Compound & Symmetry & System & Functional & Total spin moment per cell [μB] & Largest atomic spin magnetic moment [μB] \\
\hline
rhombohedral Ba$_{2}$LuBiO$_{6}$ & R$\bar{3}$ & substitutional Ge on the Bi site (Ge$_\text{Bi}$), on 1 of 4 sublattice sites & GGA-PBEsol & 0.999 & 0.102 \\
orthorhombic ordered Zr$_{0.75}$Ti$_{0.25}$O$_{2}$ & Fmm2 & substitutional Y on the Zr site (Y$_\text{Zr}$) (4-fold site), on 1 of 6 sublattice sites & MVS & 1 & 0.122 \\
BaMgS2O8 & R-3 & V substituting for S, 25% V & DFT-LDA & 1 & 0.245 \\
monoclinic Si$_{2}$CN$_{4}$ & Pc & substitutional Fe on the Si site (Fe$_\text{Si}$), on 1 of 8 sublattice sites & r²SCAN & 4.001 & 3.454 \\